DFT results

formula; symmetry; case; functional; remark; result
rhombohedral La2PTe; #166; -; vdW-DF3-opt2; -; density of states within about 0.4 eV of the Fermi level 0.409 states/eV per atom
triclinic Ta2WMoSe8; #1; As atom occupying a Se lattice site (site 7 of 8), 1 out of 16; optB88-vdW; doubtful: the cells may differ in a second way, such as a distortion that only some of them made, so their differences needn't come from the stated change; density of states within about 0.4 eV of the Fermi level 0.516 states/eV per atom
hexagonal Hf2InN; #194; neutral In interstitial, 32-atom simulation cell; HSE; -; density of states within about 0.4 eV of the Fermi level 0.281 states/eV per atom
hexagonal CaC6; #194; neutral Ca interstitial, 42-atom simulation cell; TPSS; doubtful: the cell, or its vacuum, may be too small for this result; density of states within about 0.4 eV of the Fermi level 0.185 states/eV per atom
rhombohedral Pt3Ag5; #166; Au atom occupying an Ag lattice site (site 1 of 3), 1 out of 20; HSE12s; -; density of states within about 0.4 eV of the Fermi level 0.293 states/eV per atom
orthorhombic LaLu2NiAl3Ge2; #38; -; v2-sregTM; -; density of states within about 0.4 eV of the Fermi level 0.441 states/eV per atom
Ti6Ga2C; Fm-3m; -; mBEEF; -; "density of states within about 0.4 eV of the Fermi level 0.915 states/eV per atom; spin polarisation near the Fermi level -11.99 %; largest spin moment on one atom 0.410 μB"
tetragonal Pt3Al; #140; -; r2SCAN-L; -; density of states within about 0.4 eV of the Fermi level 0.513 states/eV per atom
tetragonal RhPtNiAl3; #99; Ga atom occupying an Al lattice site (next to 6 Al, 4 Pt and 4 Rh), 1 out of 12; GGA-PBEsol; -; density of states within about 0.4 eV of the Fermi level 0.381 states/eV per atom
hexagonal Mg14YSn; #187; neutral Sn-on-Mg antisite defect (next to 12 Mg), 32-atom simulation cell; AM05; -; density of states within about 0.4 eV of the Fermi level 0.526 states/eV per atom
cubic MgTi3C; #221; In atom occupying a Mg lattice site, 1 out of 8; DFT-LDA; -; density of states within about 0.4 eV of the Fermi level 0.655 states/eV per atom
cubic FeV2O4; #227; Mg atom occupying a Fe lattice site, 1 out of 4; v2-sregTM; -; "density of states within about 0.4 eV of the Fermi level 0.628 states/eV per atom; spin polarisation near the Fermi level 95.62 %; net spin moment of the cell 4.002 μB; largest spin moment on one atom 3.423 μB"
monoclinic CuCo2Sn2; #13; Ni atom occupying a Co lattice site (11-fold site), 1 out of 12; GGA-PBEsol; doubtful: it relaxed to a cell whose proportions differ from the given one's by over 8%; "density of states within about 0.4 eV of the Fermi level 0.714 states/eV per atom; spin polarisation near the Fermi level -5.94 %; net spin moment of the cell 1.691 μB; largest spin moment on one atom 0.390 μB"
tetragonal BaSrBi; #129; -; HSE; -; density of states within about 0.4 eV of the Fermi level 0.946 states/eV per atom
Zr4Ti3N7; P-1; -; MS1; -; density of states within about 0.4 eV of the Fermi level 0.370 states/eV per atom
orthorhombic LaRhGe2; #63; neutral Rh vacancy, 32-atom simulation cell; r2SCAN+rVV10; -; density of states within about 0.4 eV of the Fermi level 0.499 states/eV per atom
tetragonal BaRhAl6; #123; Tl atom occupying an Al lattice site (next to 5 Al), 1 out of 24; GGA-PBEsol; -; density of states within about 0.4 eV of the Fermi level 0.378 states/eV per atom
hexagonal La3ZrSb5; #193; -; vdW-DF2; -; density of states within about 0.4 eV of the Fermi level 0.350 states/eV per atom
trigonal Ca3RuFe2O9; #164; -; HSEsol; -; "density of states within about 0.4 eV of the Fermi level 0.093 states/eV per atom; spin polarisation near the Fermi level 36.41 %; largest spin moment on one atom 3.803 μB"
T′-La4Ni3O8; -; Cu atom occupying a Ni lattice site (site 2 of 2), 1 out of 6; GGA-PBEsol; -; "density of states within about 0.4 eV of the Fermi level 0.262 states/eV per atom; spin polarisation near the Fermi level -7.95 %; net spin moment of the cell 0.832 μB; largest spin moment on one atom 0.355 μB"
hexagonal Hf4AuZnC2; #187; neutral Hf vacancy (site 1 of 2), 32-atom simulation cell; HSE; -; density of states within about 0.4 eV of the Fermi level 0.459 states/eV per atom
cubic Ni3Ga7; #229; Pd atom occupying a Ni lattice site, 1 out of 12; HSE; -; density of states within about 0.4 eV of the Fermi level 0.192 states/eV per atom
hexagonal WRh3; #194; Ca atom occupying a W lattice site, 1 out of 6; OFR2; -; density of states within about 0.4 eV of the Fermi level 0.701 states/eV per atom
A15 Mo3Pt; Pm-3n; Ni substituting for Pt, 1 in 8; vdW-DF-cx; -; density of states within about 0.4 eV of the Fermi level 1.017 states/eV per atom